DFT results

- Zr5Si4 in P6_3/mcm, #193, V_Zr[0] (7-fold site), 36-atom cell: r2SCAN DOS within ~0.4 eV of EF 0.538 states/eV per atom
- Pd9CuIn2 in P4/mmm, neutral Cu-on-Pd antisite (site 2 of 4), 24-atom cell, from the pure elements: r²SCAN+D3(BJ)-ATM formation energy E_f 0.31 eV
- CoPt4 in C2/m, Al substituting for Pt, 1 in 24: PBEsol DOS within ~0.4 eV of EF 1.219 states/eV per atom, electron spin polarization in an energy window around EF -28.15 %, total magnetic moment per cell 16.11 Bohr magnetons, largest on-site spin moment 1.977 Bohr magnetons
- A15 Nb3Ge, Li_Ge, 6.25% Li: TM (remark: doubtful: the average over energy may be far from the value at the Fermi level itself, and can even change the other way) DOS within ~0.4 eV of EF 1.085 states/eV per atom
- BaPdP in P6_3/mmc, #194, (11-20)-oriented surface, 8.3 Å film: HISS+SOC ionisation energy 3.27 eV
- chalcopyrite CuGaS2 in I-42d, #122, Ge_S, 1 in 16: r²SCAN+rVV10 (remark: doubtful: it includes the strain energy of another functional's geometry) substitutional energy 2.94 eV
- Ca4GaSb in P4/mmm, #123, V_Sb[0], 24-atom cell, from the pure elements: SG4 (remark: doubtful: it includes the strain energy of another functional's geometry) formation energy E_f 3.28 eV
- MgCdZn2Te4 in R3m, (11-20) surface, 4.4 Å film: r²SCAN+D3(BJ)-ATM ionisation energy 5.79 eV
- CaMg3O4 in Pmmm, S substituting for O (site 2 of 3), 1 in 16: r2SCAN unit-cell parameter a 3.126 Å, b-axis length 4.505 Å, c-axis lattice parameter 6.261 Å, mean dopant-site bond length (CN = 6) 2.376 Å, volume change per atom 4.820 %
- ilmenite-type MgGeO3 in R-3, #148, (10-11)-oriented surface, 12.3 Å film: vdW-DF-cx electron affinity (EA) 3.42 eV
- VCrFe2 in F-43m, #216, (110)-oriented surface, 8.0 Å film: r2SCAN (remark: doubtful) DOS within ~0.2 eV of EF 1.017 states/eV per atom, electron spin polarization in an energy window around EF 12.24 %, largest on-site spin moment 2.524 Bohr magnetons
- Ba2OsInO6 in Fm-3m, #225, Ba_In[0], 40-atom cell, from the pure elements: PBEsol (remark: not the ground state) formation energy E_f 0.13 eV
- Ta2Ru3IrAl2 in P4mm, #99, (110)-oriented surface, 10.8 Å film: HISS (remark: doubtful: it includes the strain energy of another functional's geometry) surface formation energy 2.31 J m-2
- Au3Sb2 in Ibam, (010) surface, 22.7 Å film: r2SCAN surface formation energy 0.45 J m-2
- Ti6InBi in Amm2, neutral Ti vacancy (site 2 of 4), 32-atom cell, from the pure elements: r²SCAN+SOC (remark: doubtful: it includes the strain energy of another functional's geometry) formation energy E_f 1.35 eV
- Sc5HfN6 in C2/m, #12: PBEsol (remark: without LO-TO splitting) ω_max(Γ) 638 cm^-1
- YPd2Al in P63/mmc, neutral Al-on-Y antisite, 32-atom cell: r2SCAN DOS within ~0.4 eV of EF 0.493 states/eV per atom
- Ti3Nb2CN4 in I4mm, neutral Nb vacancy (next to 4 C and 2 N), 50-atom cell: HISS DOS within ~0.4 eV of EF 0.206 states/eV per atom
- Y5Ga2Ge2 in Cm: MACE-MPA-0 (machine-learned potential) bulk modulus B 64 GPa
- Y2C electride in R-3m, (11-20) surface, 8.9 Å film: r2SCAN surface formation energy 1.43 J m-2
- Mg5CdS6 in C2/m, #12, (010)-oriented surface, 11.1 Å film: HSE12 theoretical electronic band gap 2.79 eV
- K3TaNb2O9 in Pm, #6, V_O[0] (site 7 of 9), 30-atom cell: r2SCAN average outward breathing displacement of the defect's nearest neighbours 0.233 Å, maximum displacement of a host atom from its unrelaxed position 0.318 Å
- LiBC in P6_3/mmc, #194, (11-20)-oriented surface, 5.5 Å film: PBEsol electron affinity (EA) 3.39 eV
- La2Zn5Sn in P21/m, Ca substituting for La (15-fold site), 1 in 8: HSE06 DOS within ~0.4 eV of EF 0.376 states/eV per atom
- B19′ PdTi: PBEsol DOS within ~0.4 eV of EF 1.129 states/eV per atom
- SrCa2Cu2 in P4/mbm, #127, La_Sr, 1 in 6: r²SCAN+D4 substitutional energy -0.26 eV
- Li2ZnGeSe4 in Pc, #7, S_Se (site 3 of 4), 1 in 16: PBEsol theoretical widest band gap in the vicinity of the Fermi level 1.841 eV, theoretical gap between the highest occupied and lowest unoccupied levels 1.841 eV [experiment: undoped Li2ZnGeSe4 (monoclinic, Pc): band gap 2.5 eV (approximate value)]
- YbFe4Ge2 in P4_2/mnm, #136: rMS-RPBEl (remark: 4f levels left out) theoretical electronic band gap 0.00 eV
- CrCoGe in P6_3/mmc, #194: r2SCAN DOS within ~0.4 eV of EF 0.567 states/eV per atom, electron spin polarization in an energy window around EF 23.83 %, largest on-site spin moment 2.877 Bohr magnetons
- Fr2VOF5 in I4mm, N substituting for O, 1 in 4: HSE06+SOC (remark: doubtful) theoretical widest band gap in the vicinity of the Fermi level 2.098 eV
- ordered ZnSnP0.5As1.5 in C2, #5, Cd_Zn, 1 in 12: HSE06 theoretical widest band gap in the vicinity of the Fermi level 0.864 eV, theoretical gap between the highest occupied and lowest unoccupied levels 0.864 eV
- ordered Y3Ag2Al0.5Ga0.5 in I4/mmm, #139: r²SCAN+rVV10 DOS within ~0.4 eV of EF 0.623 states/eV per atom, energy of mixing ΔE_mix (reference states: Y3Ag2Al and Y3Ag2Ga, both in space group P4/mmm) 3.523 meV per atom